{"formula": "ZrW₄O₁₂", "sg": "I4/mmm, tetragonal", "case": "(310) surface plane", "xc": "r²SCAN+rVV10", "surface energy [J/m²]": 1.31}
{"formula": "Ti₈C₄N", "sg": "R3̄m, rhombohedral", "case": "(0001) surface plane", "xc": "r²SCAN", "surface energy [J/m²]": 2.41}